First-principles data

Formula & Symmetry & System & Functional & Result \\
\hline
La$_{3}$YO$_{6}$ & R$\bar{3}$ & (21$\bar{3}$4) slab, outermost layer LaO, subsurface LaO and La$_{2}$Y$_{2}$O$_{8}$ & r²SCAN & surface energy γ 1.0 J/m^2 \\
Ca$_{13}$Al$_{14}$ & C2/m & (110) slab, outermost layer CaAl$_{2}$, subsurface Ca and, on the other side, outermost layer Ca, subsurface Ca and Ca & r²SCAN & avg. surface energy γ$_{s}$ 0.82 J/m^2; mean surface stress (f$_{xx}$ + f$_{yy}$)/2 (tension positive) 1.1 N/m \\